First-principles data

ordered W$_{0.5}$Mo$_{0.5}$Ni (#6) was studied in rSCAN, where its electronic DOS in a window of about ±0.2 eV centered on the Fermi energy equals 0.856 states/eV per atom.

LaVO$_4$ (lanthanum vanadium oxide) (#88) (started as I41/a) was studied in HSE03, where its calculated smallest valence-to-conduction band gap at the same k-point equals 4.469 eV.

Mg2Cd3SSe4 (R3m) (+0.75% biaxial strain in the (0001) plane) was studied in r2SCAN meta-GGA, where its ε(0) equals 8.5.

Within GGA-PBEsol, TaNi$_6$Sn intermetallic (#123) is found to have a lowest optical phonon frequency at Γ (imaginary shown as negative) of 116.3 cm-1.